DFT results

We ran r2SCAN meta-GGA on a Ga atom (neighbours O at 1.82, 1.86 and 1.87 Å; nearest metal Ga at 2.80 Å; 1.78 Å from the defect) at an O vacancy with one H 3.6 Å away (charge 0; as H on metal; the missing O was bonded to 2 Ga and 1 Zn; the metals nearest to the vacant site are Ga at 1.6 Å, Ga at 1.8 Å, Zn at 2.1 Å, Ga at 3.2 Å and Ga at 3.3 Å) in a-Ga-Zn-O (cation ratio Ga:Zn = 2:1) (remark: not checked against measurements; a learned potential made the glass; this method's Ga and In couplings were 30 to 70% too small in two measured radicals; the isotropic part lacks core polarization; this form is never the stable one in HSE06) and found that its isotropic ⁶⁹Ga hyperfine coupling is 800 MHz, its principal ⁶⁹Ga hyperfine value (smallest in size) is 747 MHz, its principal ⁶⁹Ga hyperfine value (middle in size) is 749 MHz and its principal ⁶⁹Ga hyperfine value (largest in size) is 903 MHz.
When a freestanding HfO2 membrane with (112) faces and 8 cation layers, derived from the tetragonal P42/nmc polymorph (indices for (a, b, c) = (3.6, 3.6, 5.2) Å, 1 H2O(ads) per 36 Å² on each side) is calculated with PBEsol on r2SCAN+rVV10 geometries (remark: not checked against measurements; it may have no barrier to the lower form; sensitive to the arrangement of H; only metastable), the magnitude of the difference between its faces' vacuum levels is 0.01 eV.
When the breaking of the silicon-silicon bond in SiH(SiH3)2-SiH3 (a molecular model of silicon) by the F⁻ ion in water (6 extra explicit H2O, [etchant] = 1 M, direct route, no adduct) is calculated with ωB97M-V/C-PCM//B3LYP-D4 (remark: this method missed its lab check), the Gibbs energy barrier at 25 °C (largest rise from the reactants or any minimum reached first) is 112.4 kJ/mol and the log10 of the Eyring rate per bond in s⁻¹ (25 °C, 1 mol/L of etchant) is -6.9.
We ran r2SCAN meta-GGA on Zn-Hf co-doped h-BN-like AlN (16.7% Zn, 16.7% Hf of cation sites), constrained to be planar (epitaxially strained to the (0001) plane of the wurtzite phase at -1% biaxial strain, single Al32Zn8Hf8N48 SQS) (remark: not checked against measurements) and found that its lattice constant a is 3.186 Å and its lattice constant c is 4.707 Å.